NaLa₂TlSe₄ (space group P2/m, monoclinic) was studied in PBEsol, where its Se–neighbour distance averaged over the 6 closest atoms equals 3.099 Å.